Computed values

[r2SCAN+rVV10] PbSn2Te4 [R-3m]: sliding energy barrier = 2.49 meV Å⁻², energy barrier for interlayer sliding at the more resistant gap if two exist = 2.49 meV Å⁻²
[r²SCAN] Sr₃MoO₆ [R-3]: self-trapped hole level depth = 2.22 eV, hole self-trapping energy = 0.88 eV